Computed values

Within PBE+D4, the (11-20) surface of HgCdSe2 in P3m1, #156 (6.6 Å film) is found to have an electron affinity of 4.21 eV.
Sb8Te5S7 in Pm was studied in PBE+D3(BJ), where its mean distance from Te to its 2 nearest neighbours equals 2.933 Å.
epsilon-Ag3Sn in Pmmn was studied in optB88-vdW, where its density of states within about 0.2 eV of the Fermi level equals 0.272 states/eV per atom.
Within PBE+D3(BJ), B8P3N5 in Cm, #8 (remark: doubtful: it includes the strain energy of another functional's geometry) is found to have an energy of mixing from BN and BP in the P63mc structure of 472.4 meV/atom.
The (010) surface of WMoSi4 in Cmmm, #65 (15.6 Å film) was studied in PBEsol, where its mean distance to the nearest neighbour equals 2.559 Å, its distance between the film's outermost nuclei equals 14.16 Å and its shortest distance between two atoms equals 2.503 Å.
Within PBE+D3(BJ), a P-for-S substitution (site 4 of 6) in WMo3S6Se2 in P3m1, #156 (1 in 18) (remark: doubtful) is found to have a net spin moment of the cell of 0.200 μB and a largest spin moment on one atom of 0.033 μB.
Neutral N on the Si site in β-Si3N4 (28-atom cell, N-rich) was studied in MACE-MPA-0 (machine-learned potential), where its formation energy equals 7.65 eV.
An ultrathin sheet of NbWTe4 in Cm, #8 (2 layers) was studied in rVV10, where its mean distance to the nearest neighbour equals 2.778 Å, its height between the outermost atoms equals 10.88 Å and its mean spacing of the layers equals 7.019 Å.
Within MACE-MPA-0 (machine-learned potential), a neutral Cs vacancy in CsSeO4 in I41/amd (24-atom cell, from the pure elements) (remark: doubtful: it relaxed to a cell whose proportions differ from the given one's by over 8%) is found to have a formation energy of 5.43 eV.
Within HSE06, the (001) surface of CaC2 in I4/mmm, #139 (15.8 Å film) is found to have an electron affinity of 4.15 eV.
Within PBEsol, neutral Mg on the Cd site in MgCdTe2 in R3m, #160 (28-atom cell, from the pure elements) is found to have a formation energy of -0.89 eV.
Within SCAN, CrGe2S3 in Immm, #71 (remark: doubtful: it includes the strain energy of another functional's geometry) is found to have a formation energy of -0.41 eV/atom.